Calculated properties

Compound & Space group & System & Method & Result \\
\hline
Sc$_{2}$InS & R3m, no. 160 & - & mBEEF & volume 21.2 A^3/atom \\
CdO & Fm-3m, no. 225 & +1.6% isotropic strain within the (001) plane & WC & electronic density of states near the Fermi level (within about 0.2 eV) 0.201 states/eV per atom; mean Fermi velocity ⟨v$_{F}$⟩ 2.276 10⁵ m/s \\
K3NbSe2Te2 & Fmm2 & - & DFT-HSE06 & formation enthalpy -1.07 eV/atom \\
Ga$_{2}$TeSe$_{4}$ & I4/m, no. 87 & +2% uniaxial deformation along [001] & DFT-HSE06 & calculated energy band gap 2.31 eV \\
Ca5Ag4Al & P4/mmm & - & PET-OMAD-S (machine-learned potential) & G$_{Hill}$ 20.02 GPa; polycrystalline Young's modulus (Hill) 51.50 GPa; elastic tensor component C$_{11}$ 57.41 GPa; elastic tensor component C$_{12}$ 30.03 GPa; elastic tensor component C$_{13}$ 32.74 GPa; elastic tensor component C$_{33}$ 56.12 GPa \\
Al2PAs & P4/mmm & - & DFT-PBEsol & K$_{0}$ 99 GPa \\
MgLu$_{2}$HfO$_{6}$ & R3, no. 146 & - & DFT-r2SCAN & median ħω of optical transitions 9.988 eV \\
Al2Ga2N2PAs & Pm & - & DFT-PBEsol & volume 15.5 A^3/atom \\
Ga$_{5}$Al$_{3}$Sb$_{6}$As$_{2}$ & Cm, no. 8 & - & DFT-r2SCAN & formation enthalpy -0.30 eV/atom \\
SiMnSe$_{4}$ & C2/m, no. 12 & -0.5% isotropic strain within the (100) plane & r2SCAN+rVV10 & magnetic moment 0.49 μB per atom \\
V$_{4}$SSe$_{6}$Te & Cm, no. 8 & - & r2SCAN+D3(BJ) & volume 20.7 A^3/atom \\
Hf4SnS5Se5 & P3m1 & - & r2SCAN+D3(BJ) & m$_{h}$* (harmonic average over directions) 0.286 mₑ \\